First-principles data

When a V_H center in C2H10N2O6P2Zn2 [P2_1/c] (site 4e at 0.14 0.58 0.93) is calculated with r2SCAN+rVV10 with HSE06 band edges (remark: further charges may be stable), the number of unpaired electrons per defect of charge +1 is 0.00, the number of unpaired electrons per defect of charge 0 is 1 and the number of unpaired electrons per defect of charge -1 is 0.00.
We ran r2SCAN with HSE06 band edges on a N_S center in Na6MgS4 [P6_3mc] (site 2b at 1/3 2/3 0.06) and found that its number of unpaired electrons per defect of charge +2 is 1, its number of unpaired electrons per defect of charge 0 is 1 and its number of unpaired electrons per defect of charge -1 is 0.00.
When C on O's site in Mg2Pt3O8 [C2/m] (site 4i at 0.1 0 0.36) is calculated with r2SCAN with HSE06 band edges (remark: further charges may be stable), the number of unpaired electrons per defect of charge 0 is 0.00 and the number of unpaired electrons per defect of charge -1 is 1.
We ran r2SCAN with HSE06 band edges on a V_Sr center in Sr2PO3N [Pnma] (site 4c at 0.16 0.25 0.58) and found that its number of unpaired electrons per defect of charge -1 is 1 and its number of unpaired electrons per defect of charge -2 is 0.00.